DFT results

geminal-silanol-terminated α-quartz SiO2(0001) (9.7 OH nm⁻²), etch step (*O)Si(OH)3 + H2O(g) + H2O(g) → *OH + H2O(g) + Si(OH)4(g) (H2O breaking the last Si-O back bond, with a second H2O as the proton's relay; once the site has reacted with 1 H2O), simulation box with 1.44 nm² in-plane area by RPBE//r2SCAN+rVV10 (remark: r2SCAN+rVV10 missed its lab check on barriers; a better way to the gas may need less; a higher saddle may lie on the way) => effective barrier (largest energy rise from an earlier to a later state along the pathway, including desorption) 2.77 eV